We ran r²SCAN with a full core hole on an O atom (of a hydroxyl; neighbours Ga at 1.88 Å (which has 4 O), Ga at 1.88 Å (4 O); H at 1.015 Å; 1.01 Å from the defect) at interstitial H (charge +1; as a hydroxyl; nearest metals Ga at 2.4 Å, Ga at 2.6 Å, Zn at 2.6 Å, Ga at 2.6 Å and Zn at 3.2 Å) in Ga-Zn-O in the amorphous phase (Ga:Zn at. ratio 2:1) (remark: such values missed their lab check; a learned potential made the glass) and found that its change in oxygen K-edge X-ray absorption onset energy from that of the same atom without the defect is 1.52 eV and its E<sub>centroid</sub>(with defect) − E<sub>centroid</sub>(without defect) for the same atom's O K-edge absorption is 1.22 eV. We ran rev-vdW-DF2//r²SCAN+rVV10 on the etch step ClF3(g) → ClF2 (on 1 Al and 1 O) + F (on 1 Al) (ClF3 breaking its Cl-F bond) on Al<sub>2</sub>O<sub>3</sub> (amorphous, clean surface) (cell area 1.11 nm²) (remark: not checked against measurements; a lower product lies off this path; one patch of a glass that a learned potential made) and found that its energy of the product state with respect to the non-interacting reactants is -3.39 eV. When the etch step (*O)Si(OH)3 + H2O(g) → *OH + Si(OH)4(g) (H2O breaking the last Si-O back bond; once the site has reacted with 2 H2O) on α-quartz SiO2(10-10) with 7.6 vicinal silanols per nm² (1.31 nm² cell) is calculated with r²SCAN+rVV10, the new O-H bond length in the product is 0.98 Å. When O-deficient, N-doped tetragonal HfO<sub>2</sub> (P42/nmc) with 3.12% N on anion sites and 1.56% compensating vacancies on O sites (in its most stable orientation for a coherent match to the (111) plane of the polar polymorph under 0% biaxial strain, Hf<sub>32</sub>O<sub>61</sub>N<sub>2</sub> supercell) is calculated with r²SCAN (remark: the same calculation in r2SCAN+rVV10 missed its lab check; the tetragonal cell is distorted, and is tetragonal only on average), the ΔE relative to the polar Pca2_1 film is 56.7 meV per formula unit.